First-principles data

wurtzite AlN (P63mc), O on N's site next to Ti on Al's site, charge -1, spin 3/2, about C1 symmetry, nucleus: Ti with 3 N at 2.06 to 2.21 Å and 1 O at 2.16 Å, part of the defect and with the most spin | hybrid DFT (HSE06) (remark: transition-metal guests' couplings missed their lab check; much of the isotropic part may be the PAW potential's error; the orbital term is left out, and may be large) | ⁴⁷Ti principal hyperfine coupling constant (smallest in magnitude) 4.26 MHz | intermediate-magnitude principal value of the ⁴⁷Ti hyperfine tensor 8.73 MHz | ⁴⁷Ti principal hyperfine coupling constant (largest in magnitude) 12.0 MHz | core contribution to A_iso(⁴⁷Ti) 32.5 MHz
tetragonal barium titanate (#99), Au atom occupying a Ba lattice site | DD-RSH-CAM (remark: the perfect host is probably unstable at 0 K) | closest gold–oxygen distance, charge state +1 1.97 Å | off-centre displacement of the Au atom at charge +1 1.49 Å | closest gold–oxygen distance, charge state -1 2.61 Å | off-centre displacement of the Au atom at charge -1 0.21 Å
In-Ga-Zn oxide (amorphous, 2:3:1 metal atomic ratio), O atom (bonded to 2 In and 1 Ga; 2.55 Å from the defect) at interstitial H (charge -1; as H on metal; nearest metals Ga at 1.9 Å, Ga at 2.0 Å, In at 2.0 Å, Zn at 2.6 Å and In at 3.3 Å) | HSE06 on r²SCAN geometries (remark: such values missed their lab check; a learned potential made the glass; usually not the lowest form at this charge) | electric quadrupole coupling constant C_Q of the O-17 nucleus 4.10 MHz
amorphous GaZnO_x (Ga/Zn = 1/5), O atom (bonded to 4 Zn; 1.51 Å from the defect) at an O vacancy holding one H (charge +1; as H on metal; the missing O was bonded to 1 Ga and 3 Zn; nearest metals Zn at 1.9 Å, Ga at 2.0 Å, Zn at 2.0 Å, Zn at 2.4 Å and Zn at 3.1 Å) | DFT (r2SCAN) (remark: such values missed their lab check; a learned potential made the glass) | electric quadrupole coupling constant C_Q of the O-17 nucleus -2.30 MHz | asymmetry parameter of the nuclear quadrupole interaction 0.63
polar orthorhombic (Pca21) HfO2 with Ca on 6.25% of the cation sites and Ta on 12.5% of the cation sites, stress-free, one quasi-random Hf26Ta4Ca2O64 cell, uniform polarization reversal through the tetragonal structure | r²SCAN+rVV10 | transition-state volume per cation 33.24 Å3 | computed bandgap energy (at the transition state) 4.11 eV
m-zirconia, defect pair of a Cl atom occupying an O lattice site and an Al atom occupying a Zr lattice site, charge +1, spin 1/2, on the O site with 3 Zr at a mean 2.09 Å, about C1 symmetry, nucleus: Zr with 7 O at 2.01 to 2.41 Å, 2.17 Å from the atom with the most spin | PBEsol on HSE06 geometries (remark: this charge is never the stable one; the isotropic part lacks core polarization) | ⁹¹Zr anisotropic hyperfine coupling constant b (A∥ = a + 2b) -0.01 MHz
freestanding HfO2 membrane with (011) faces and 8 cation layers, derived from the polar oIII polymorph (Pca2_1), polar axis along c, 3 O per surface replaced by 2 F each, per 37 Å² cell | PBEsol on r²SCAN+rVV10 geometries (remark: not checked against measurements; includes the effect of the field from its faces' net charge; the bare film is only metastable) | surface reaction energy for HF on the bare film, per O swapped for 2 F with H2O eliminated (negative if downhill) -1.849 eV
the reaction Co(tmeda)Cl2* → Co(tmeda)Cl* + Cl* on Co/Si-terminated CoSi(100) precovered with 2.6 N(CH3)2 per nm², 1.56 nm² cell, tmeda: tetramethylethylenediamine | RPBE//rev-vdW-DF2 (remark: no saddle was found on the path; the top lies below the separated reactants or products) | shift in the gas-referenced energy maximum of the proposed path relative to the clean surface 1.68 eV
SiHMe3 adsorbed on Si0.5Ge0.5(100), with OH on each dimer's Si and H on its Ge, on alternate sides of the row, coverage 0.82 per nm², intact | r²SCAN+rVV10 (remark: one random arrangement of the alloy; at best metastable, as a reacted form is lower in r2SCAN+rVV10) | E_def,surf 0.03 eV | adsorbate preparation energy 0.01 eV | interaction energy of the deformed adsorbate and surface -0.46 eV | non-local van der Waals contribution to the adsorption energy -0.23 eV
insertion reaction ReCl5 + SiCl2 → Re(SiCl3)Cl4 in the gas phase | ωB97X-D3(BJ) (remark: an atom bridges the metal and another atom in the product) | Re···Cl separation in the product after cleavage of this bond 3.89 Å | MBO(Re···Cl) for the cleaved bond in the product 0.03 | Re-Si distance in the product (new bond) 2.43 Å | MBO of the newly formed Re–Si bond in the product 0.90 | Si-Cl distance in the product (new bond) 2.01 Å | MBO of the newly formed Si–Cl bond in the product 1.29
fluorinated bixbyite In2O3(111), with 3.4 bridging F per nm², Cl atom (bonded to In of the surface) of reacted HCl (split into Cl (on In) and H (on O)), coverage 0.56 per nm² | PBEsol ΔSCF on r²SCAN+rVV10 geometries (remark: its lab check passed, but had no case like this; other products may be lower) | E_B(Cl 2p3/2) (adsorbate-free surface E_vac = 0, calibrated to one experimental line) 203.94 eV
rutile tin dioxide (#136), Sc atom occupying a Sn lattice site, charge +1, spin 1, about C2v symmetry, nucleus: Sn with 6 O at 2.04 to 2.07 Å, 4.73 Å from the atom with the most spin, mean of 2 alike | DD-PBE0 on HSE06 geometries | Voronoi spin population of the atom 0.000 electrons